Computed values

compound & symmetry & system & theory & shortest Cl-Ti interatomic distance [Å] & d(Cl–V_N) with the vacancy at the nearest ideal N site [Å] \\
\hline
hexagonal Ti₂AlN & P6₃/mmc & Cl bound to the N vacancy, Cl next to 6 Ti & r2SCAN & 2.27 & 0.00 \\